DFT results

r²SCAN with spin–orbit coupling predicts that RbTlSnBr4 (space group I4mm, no. 107) has a valence spin splitting of 0.00 meV, a conduction spin splitting of 10 meV and a conduction spin splitting coefficient α of 0.45 eV Å.
r²SCAN with spin–orbit coupling gives mercury(II) molybdate (HgMoO4) (space group C2/c, no. 15) a valence spin splitting of 0.00 meV, a valence spin splitting coefficient α of 0.00 eV Å, a conduction spin splitting of 0.00 meV and a conduction spin splitting coefficient α of 0.00 eV Å.
r²SCAN with spin–orbit coupling gives CaMgZn2O4 (space group I-42m, no. 121) a valence spin splitting of 0.00 meV and a conduction spin splitting of 0.00 meV.
r²SCAN with spin–orbit coupling gives potassium hexafluorobromate (KBrF6) (space group R-3m, no. 166) a valence spin splitting of 0.00 meV, a valence spin splitting coefficient α of 0.00 eV Å, a conduction spin splitting of 0.00 meV and a conduction spin splitting coefficient α of 0.00 eV Å.
r²SCAN with spin–orbit coupling predicts that ZnMoN2 (space group P63/mmc) has a valence spin splitting of 0.00 meV, a valence spin splitting coefficient α of 0.00 eV Å, a conduction spin splitting of 0.00 meV and a conduction spin splitting coefficient α of 0.00 eV Å.
r²SCAN with spin–orbit coupling gives scandium(III) selenide (Sc2Se3) (space group P-31c, no. 163) a valence spin splitting of 0.00 meV, a valence spin splitting coefficient α of 0.00 eV Å, a conduction spin splitting of 0.00 meV and a conduction spin splitting coefficient α of 0.00 eV Å.
r²SCAN with spin–orbit coupling predicts that post-perovskite magnesium metagermanate has a valence spin splitting of 0.00 meV, a valence spin splitting coefficient α of 0.00 eV Å, a conduction spin splitting of 0.00 meV and a conduction spin splitting coefficient α of 0.00 eV Å.
r²SCAN with spin–orbit coupling gives CsLaBeSe3 (space group Cmcm, no. 63) a valence spin splitting of 0.00 meV, a valence spin splitting coefficient α of 0.00 eV Å, a conduction spin splitting of 0.00 meV and a conduction spin splitting coefficient α of 0.00 eV Å.